orthorhombic Ta₃W₃Li₄ (Amm2) was studied in r²SCAN, where its E_f equals 0.53 eV atom⁻¹.

Fr2HfF6 (P-3m1) was studied in r²SCAN-L, where its E_f equals -3.58 eV atom⁻¹.

tetragonal HfZrTa₂Si₂ (I4mm) was studied in LDA, where its E_f equals -0.73 eV atom⁻¹.

orthorhombic AlBNSb (Pmm2) was studied in HSE06, where its E_f equals 0.03 eV atom⁻¹.

monoclinic AuSb (P2₁/m) was studied in PET-OMat-S (machine-learned potential), where its E_f equals -0.04 eV atom⁻¹.

Within WC, monoclinic K₃BAsP (Cc) is found to have an E_f of -0.35 eV atom⁻¹.

Within PBEsol, Ga4C3 (R-3m) is found to have an E_f of 0.50 eV atom⁻¹.

tetragonal TiNbRu₄Al₂ (P4/mmm) was studied in r²SCAN, where its E_f equals -0.80 eV atom⁻¹.